Simulation summary

compound & space group & theory & C$_{44}$ [GPa] & Poisson's ratio from the Hill-averaged bulk and shear moduli & polycrystalline longitudinal sound velocity [km s⁻¹] & transverse elastic wave velocity in the polycrystal [km s⁻¹] & elastic Debye temperature θ$_D$ [K] \\
\hline
TiTa$_2$N & P4/nmm, no. 129 & PET-OMAD-S (machine-learned potential) & 77.24 & 0.345 & 4.765 & 2.318 & 323.4 \\
CsScTe$_2$ & R3m, no. 160 & PET-OMat-S+D3(BJ) (machine-learned potential) & 20.56 & 0.257 & 3.297 & 1.886 & 191.0 \\
Sc$_3$Ru$_2$Ga & P4/mmm, no. 123 & PET-OMat-S (machine-learned potential) & 50.36 & 0.300 & 5.267 & 2.817 & 361.3 \\
Ta2NbPt & P4/mmm & PET-OMat-S (machine-learned potential) & 56.26 & 0.374 & 4.247 & 1.904 & 246.7 \\